Computed values

At the DFT-LDA level, orthorhombic AuLaH4 (#65) (pressure: 4.5 GPa) shows an electronic DOS in a window of about ±0.2 eV centered on the Fermi energy of 0.105 states/eV per atom.